First-principles data

Q: What does r2SCAN meta-GGA give for As3 B2 In2 P1 [Cm, monoclinic] (-1.5% biaxial strain in the (010) plane) (remark: doubtful: the gap is so narrow that the bands may be crossed or inverted)?
A: The computed band gap E_g is 0.07 eV.

Task: estimate the HSE06 hybrid DFT result for TlVF8 [Amm2].
Answer: a-axis length 7.024 Å, b lattice parameter 6.257 Å, c-axis lattice parameter 6.214 Å, density ρ 4.954 g/cm3, average nearest-neighbor distance ⟨d_NN⟩ 1.900 Å and shortest V–neighbor distance in the first coordination shell 1.703 Å

Q: What does r2SCAN meta-GGA give for La3NiN3 [P4/mmm]?
A: The formation energy per atom is -1.32 eV per atom.

Q: What does PET-OMat-S (machine-learned potential) give for intermetallic ScZr4TiPb4 [P4/m, tetragonal]?
A: The stiffness matrix element C44 is 67.57 GPa, the Poisson's ratio ν_H in the Hill approximation is 0.270, the longitudinal wave velocity of the polycrystalline aggregate is 4.170 km s⁻¹, the polycrystalline transverse sound velocity is 2.340 km s⁻¹ and the Debye temperature from elastic constants is 269.7 K.

Q: What does DFT (PBEsol) give for YNiS3 (yttrium nickel sulfide) [Pnma, orthorhombic] (-2% biaxial strain in the (001) plane)?
A: The V/N is 17.0 Å³/atom.

Q: What does SOGGA give for Hg2Cd3Te5 [R3m] (+1% biaxial strain in the (11-20) plane)?
A: The V/N is 34.3 Å³/atom.

Task: estimate the DFT (PBEsol) result for As1 Cd1 P1 [C2, monoclinic].
Answer: density of states within about 0.2 eV of the Fermi energy 0.308 states/eV per atom

Task: estimate the HSE06 hybrid DFT result for Pd6SbTe2 [I4mm] (+0.5% biaxial strain in the (001) plane).
Answer: computed band gap E_g 0.00 eV

Q: What does AM05 give for intermetallic NiAuPd3In [P-6m2, hexagonal]?
A: The density of states within about 0.2 eV of the Fermi energy is 0.502 states/eV per atom.

Q: What does LMBJ give for carbon dioxide-III?
A: The directionally averaged hole effective mass (harmonic mean) is 5.234 m₀.

Task: estimate the r2SCAN meta-GGA result for ScNi3B2 (scandium nickel boride) [P6/mmm, hexagonal].
Answer: density of states within about 0.2 eV of the Fermi energy 0.602 states/eV per atom

Task: estimate the HISS+SOC result for TiMo15 [Pm-3m].
Answer: computed band gap E_g 0.00 eV

Q: What does r2SCAN meta-GGA give for Ga4Al3As7 (gallium aluminum arsenide) [R3, rhombohedral]?
A: The V/N is 22.8 Å³/atom.

Q: What does MACE-MPA-0 (machine-learned potential) give for C4 Hf1 N1 Zr7 [R3m, rhombohedral]?
A: The incompressibility is 157 GPa.

Task: estimate the DFT-LDA result for C18H12Br4 [P-1, triclinic] (at 2 GPa).
Answer: computed band gap E_g 1.08 eV

Q: What does DFT (PBEsol) give for B3 Cs1 S5 [P1, triclinic] (-1.5% uniaxial strain along [100])?
A: The CBM effective mass is 1.04 m₀.